DFT results

Rh4InSe8 (F-43m)
functional: BEEF-vdW
near-Fermi-level density of states (DOS, window half-width ≈ 0.4 eV): 0.566 states/eV per atom

VSi2 (I4/mmm)
functional: vdW-DF3-opt2
near-Fermi-level density of states (DOS, window half-width ≈ 0.4 eV): 0.433 states/eV per atom

HfNb4C3 (P63/mmc), Zr substitutional on Hf (Zr_{Hf}), 25% Zr
functional: r²SCAN+D3(BJ)-ATM
near-Fermi-level density of states (DOS, window half-width ≈ 0.4 eV): 0.530 states/eV per atom

CaAg4Bi (F-43m)
functional: r²SCAN
near-Fermi-level density of states (DOS, window half-width ≈ 0.4 eV): 0.341 states/eV per atom

MgRuIrGe (F-43m), Ca substituting for Mg, 1 in 8
functional: r²SCAN
near-Fermi-level density of states (DOS, window half-width ≈ 0.4 eV): 0.410 states/eV per atom

IrGe2 (Fm-3m)
functional: PBEsol
near-Fermi-level density of states (DOS, window half-width ≈ 0.4 eV): 0.440 states/eV per atom

MoAl5 (R-3c), Bi substituting for Mo, 1 in 8
functional: PBEsol
near-Fermi-level density of states (DOS, window half-width ≈ 0.4 eV): 0.362 states/eV per atom

Pt3Cu2In (C2/m), Pd substituting for Pt (next to 6 Cu, 2 In and 4 Pt), 1 in 18
functional: HSE12s
near-Fermi-level density of states (DOS, window half-width ≈ 0.4 eV): 0.250 states/eV per atom

IrNi3Ge2 (Pmc21), neutral Ge monovacancy (V_{Ge}) (next to 4 Ir and 5 Ni), 24-atom cell
functional: r²SCAN
near-Fermi-level density of states (DOS, window half-width ≈ 0.4 eV): 0.679 states/eV per atom

Mo3Ir (Pm-3n), Pb substituting for Ir, 12.5% Pb
functional: HSE06
near-Fermi-level density of states (DOS, window half-width ≈ 0.4 eV): 0.812 states/eV per atom

CaPtIn5 (P4/mmm)
functional: r²SCAN+rVV10
near-Fermi-level density of states (DOS, window half-width ≈ 0.4 eV): 0.314 states/eV per atom

BaLaZn2Si2 (P-3m1), Rb substitutional on Ba (Rb_{Ba}), 11.1% Rb
functional: HSE06
near-Fermi-level density of states (DOS, window half-width ≈ 0.4 eV): 0.373 states/eV per atom

Hf4GaC2Se (P-6m2)
functional: GAM
near-Fermi-level density of states (DOS, window half-width ≈ 0.4 eV): 0.242 states/eV per atom

Mn2Ni3Si (P63/mmc), Cu substitutional on Si (Cu_{Si}), 1 in 6
functional: HSE03
near-Fermi-level density of states (DOS, window half-width ≈ 0.4 eV): 0.362 states/eV per atom
spin polarisation of the electronic states near the Fermi level: -10.20 %
total magnetic moment per cell: 56.8 Bohr magnetons
largest atomic spin magnetic moment: 4.256 Bohr magnetons

Ag3Cd2BiO6 (C2/m)
functional: optPBE-vdW
remark: doubtful: the average over energy may be far from the value at the Fermi level itself, and can even change the other way
near-Fermi-level density of states (DOS, window half-width ≈ 0.4 eV): 0.242 states/eV per atom

ZrPdTe4 (P-3m1), neutral Te self-interstitial (Te_{i}), 24-atom cell
functional: LDA
near-Fermi-level density of states (DOS, window half-width ≈ 0.4 eV): 0.499 states/eV per atom